Calculated properties

tetragonal CGe₁₃ in #119; DFT (PBEsol); frequency of the lowest Γ-point optical mode (negative values denote imaginary frequencies) 47.83 cm⁻¹; mean κ_lat (T = 300 K) 13.81 W/(m K); in-plane (⊥ c) lattice thermal conductivity at 300 K 15.65 W/(m K); orientation-averaged phonon thermal conductivity at 300 K for isotopically pure material 14.80 W/(m K)